When a Zr_Ta center (site 2 of 4) in Ta4WTiC6 [P3m1] (substitution level 1/16) is calculated with r2SCAN, the mean density of states in a window of roughly ±0.4 eV centred on EF is 0.300 states/eV per atom.